Computed values

cubic C (carbon) in Fd-3m, C_i, charge -2, Cs symmetry, local vibrational mode: the 3rd highest of 3 found about its light atoms
functional: HSE06 at r²SCAN's lattice
remark: the structure may be metastable in r2SCAN
harmonic wavenumber: 1486 cm-1